Calculated properties

amorphous InGaZnO4 (cooled at 3 K/ps), O atom (bonded to 2 In and 2 Ga; 1.99 Å from the defect) at an O vacancy holding two H (charge +2; as one H on metal and a hydroxyl; the missing O was bonded to 3 Ga; nearest metals Ga at 1.6 Å, Ga at 2.1 Å, Ga at 2.7 Å, Ga at 2.9 Å and In at 3.4 Å) / HSE06 on r2SCAN geometries (remark: such values missed their lab check; a learned potential made the glass; includes a lasting rearrangement of the glass) / ¹⁷O C_Q: -2.06 MHz